Computed values

At the rev-vdW-DF2 level, self-adsorbed atomic Ru on Ru(0001) (A = 1.02 nm²) (remark: not checked against measurements; lies above a mixture of thinner and denser layers in rev-vdW-DF2) shows a mean formation energy per adsorbate (3.9 per nm², against Ru(s)) of 0.98 eV, a mean formation energy per adsorbate (5.9 per nm², against Ru(s)) of 0.79 eV, a mean formation energy per adsorbate (7.9 per nm², against Ru(s)) of 0.55 eV, a mean formation energy per adsorbate (9.8 per nm², against Ru(s)) of 0.48 eV, a mean formation energy per adsorbate (11.8 per nm², against Ru(s)) of 0.32 eV and a mean formation energy per adsorbate (13.8 per nm², against Ru(s)) of 0.20 eV.